DFT results

## La3ONSe2 [C2/m], negative charge carriers (e⁻)
r²SCAN + SOC results
thermopower S with 1e+18 carriers/cm³ at 900 K: -699 μV/K
thermopower S with 1e+19 carriers/cm³ at 900 K: -502 μV/K
thermopower S with 1e+20 carriers/cm³ at 900 K: -308 μV/K
thermopower S with 1e+21 carriers/cm³ at 900 K: -133 μV/K

## KCu2NbS4 [Ama2], p-type conduction
r²SCAN + SOC results
thermopower S with 1e+18 carriers/cm³ at 900 K: 775 μV/K
thermopower S with 1e+19 carriers/cm³ at 900 K: 576 μV/K
thermopower S with 1e+20 carriers/cm³ at 900 K: 378 μV/K
thermopower S with 1e+21 carriers/cm³ at 900 K: 183 μV/K